| Formula | Case | Theory | Entering group–reaction centre–leaving group angle [degrees] |
|---|---|---|---|
| first transition structure for H3O⁺-assisted scission of the Ga-O bond of GaF2(H2O)-OGa(OH)2(H2O), a molecular model of Ga2O3, by HF in water | 3 further explicit waters, etchant at 1 mol/L, its parts already together, a path on which the metal first binds the new group; at this point: Ga-F forms and H transfer | B3LYP-D4/C-PCM | 77 |